r2SCAN + T-matrix and Boltzmann transport predicts that Sn on As's site in zinc-blende GaAs (F-43m) (charge +1, 2 unpaired electrons, no free-carrier scattering, 1e20 defects/cm³) (remark: this method missed its lab check on dopants that give free carriers; the defect's scattering is probably a little low; leaves out scattering by the defect's spin or reorientation; rough, as its electronic state depends on the k-points; sensitive to a small gap between the defect's levels) has a LTC at 300 K with the defect modelled solely by changes in interatomic force constants of 26.9 W/(m K).
PBEsol (partly with r2SCAN force constants) + T-matrix and Boltzmann transport gives the point defect Pb(C) in 3C-carborundum (charge +3, 3 unpaired electrons, no free-carrier scattering) (remark: the same calculation in r2SCAN missed its lab check on dopants that give free carriers; the defect's scattering is probably a little low; leaves out scattering by the defect's spin or reorientation; rough, as it's largely extrapolated to long waves; from a small supercell, whose images affect the defect strongly) a lattice thermal conductivity at 300 K for a defect concentration of 1 × 10²¹ cm⁻³ of 31.8 W/(m K).
r2SCAN + T-matrix and Boltzmann transport gives the point defect Bi(Ga) in beta-gallium sesquioxide (octahedral Ga site, neutral, 1e20 defects/cm³, axes b < c < a) (remark: this method missed its lab check) a κ_ph (∥ a, 300 K) of 9.19 W/(m K), a lattice thermal conductivity along the b axis at 300 K of 15.2 W/(m K) and a lattice contribution to the thermal conductivity normal to both the a and b axes at 300 K of 11.7 W/(m K).
HSE06 (partly with r2SCAN force constants) + T-matrix and Boltzmann transport predicts that the point defect Cd(Si) in zinc-blende Ge0.5Si0.5 (F-43m) (ordered model, charge -2, no free-carrier scattering, 1e20 defects/cm³) (remark: the same calculation in r2SCAN missed its lab check on dopants that give free carriers; the real, disordered material conducts heat much less well) has a lattice thermal conductivity at 300 K with a boundary scattering length of 20 nm of 7.62 W/(m K), a lattice thermal conductivity at 300 K with a boundary scattering length of 100 nm of 14.9 W/(m K) and a lattice thermal conductivity at 300 K with a boundary scattering length of 1000 nm of 24.5 W/(m K).